Simulation summary

When an O atom (bonded to 2 In and 1 Ga; 2.73 Å from the defect) at interstitial H (charge +1; as a hydroxyl; nearest metals Ga at 2.4 Å, Zn at 2.6 Å, Ga at 3.2 Å, In at 3.2 Å and Ga at 3.4 Å) in reduced-density amorphous InGaZnO$_{4}$ (ρ = 4.75 g cm⁻³) is calculated with LAK on r²SCAN geometries (remark: such values missed their lab check; a learned potential made the glass; includes a lasting rearrangement of the glass), the ¹⁷O quadrupolar coupling constant C_Q is 4.84 MHz.

We ran CCSD(T)//ωB97X-D3(BJ) on the reaction TaO$_{2}$(OH)(g) + e⁻ → TaO$_{2}$⁺(g) + OH⁻(g) + e⁻ (remark: not checked against measurements) and found that its thermochemical threshold E$_{th}$(0 K) is 11.69 eV.

We ran PBE0-D3(BJ) on the gas-phase reaction SiCl3(NEt2) → SiCl2(NEt2) + Cl and found that its bond-breaking enthalpy at 298 K is 450.3 kJ mol⁻¹ and its ΔS(298 K, 1 bar) for the reaction is 144 J/(mol K).

We ran LC-ωPBE-D3(BJ)/SMD//B3LYP-D4 on Si–Si scission by HF$_{2}$⁻(aq) at SiHF-Si in a Si(100) cluster model (edge site, H-terminated Si10 cage) (associative alternative to the lowest reaction path identified, at 1 M etchant with 3 more explicit waters) (remark: this method missed its lab check; rough, as a constrained structure stands in for a saddle) and found that its overall free-energy barrier ΔG‡ (25 °C, largest climb from the reactants or any earlier minimum) is 90.2 kJ mol⁻¹.

When V$_{O}$ in α-quartz GeO$_{2}$ (P3$_{1}$21) (charge +1, spin 1/2, about C1 symmetry, nucleus: O with 2 Ge at 1.74 to 1.77 Å, 1.77 Å from the atom with the most spin, the lower in isotropic coupling's size of 2 such) is calculated with HSE06 (remark: this charge is never the stable one), the p contribution to the site's PAW-sphere spin magnetisation is 0.107 electrons.

We ran B2GP-PLYP-D3(BJ)//ωB97X-D3(BJ) on the gas-phase dissociative ionization e⁻ + Si(allyl)(OMe)3 → Si(OMe)3⁺ + allyl + 2 e⁻ (remark: not checked against measurements) and found that its thermochemical threshold E$_{th}$(0 K) is 9.39 eV.

We ran CCSD(T)//PBE0-D3(BJ) on the gas-phase reaction Al(hfac)Cl2 → Al(hfac)Cl + Cl (hfac: hexafluoroacetylacetonate) (remark: not checked against measurements) and found that its molar reaction enthalpy at 298 K is 428.8 kJ mol⁻¹.

When one Au atom adsorbed on clean p(2×2)-reconstructed Ge(100) with asymmetric dimers (no chemical reaction with the support) is calculated with GGA-PBEsol (remark: the same calculation in r2SCAN+rVV10 missed its lab check; may include a change of the surface itself), the E$_{b}$ = E$_{slab}$ + E$_{atom}$ − E$_{slab}$+atom is 2.98 eV.